LuO₄Sb in Cmmm, orthorhombic / mBJ / electron band mass: 0.37 m_0
CaHMgP in R-3m, rhombohedral / r²SCAN / electron band mass: 0.51 m_0
AlHPRb in P6₃mc, hexagonal / rev-vdW-DF2 / electron band mass: 0.44 m_0
B₂MgO₆Si in R-3, rhombohedral / PBEsol / electron band mass: 1.31 m_0
AlBIn₂N₃P in Amm2, orthorhombic / r²SCAN / electron band mass: 0.16 m_0
Al₂GaIn₃N₆ in P3m1, trigonal / PBEsol / electron band mass: 0.10 m_0
AgIrS₂ in R3m, rhombohedral / r²SCAN+D3(BJ)-ATM / electron band mass: 0.25 m_0
BaGa₂SSeTe₂ in Ama2, orthorhombic / r²SCAN / electron band mass: 0.38 m_0
ordered Si₀.₁Ge₀.₉ in Cm, monoclinic / HSE12s (remark: doubtful) / electron band mass: 0.13 m_0
Ca₂CdO₃ in Immm, orthorhombic / r²SCAN / electron band mass: 0.42 m_0
CdPbSTe in P3m1, trigonal / PBEsol / electron band mass: 0.37 m_0
Sn2Pb2S2TeSe in Pm / mBJ / electron band mass: 0.29 m_0